Calculated properties

AgIn3P2Se2 (P-4m2), O on P's site by r2SCAN+rVV10 with HSE06 band edges (remark: further charges may be stable) → no. of unpaired e⁻ (charge 0) 1